Calculated properties

1. TaTiNb2C2 (space group No. 156): r2SCAN+rVV10 density of states within about 0.4 eV of the Fermi level 0.507 states/eV per atom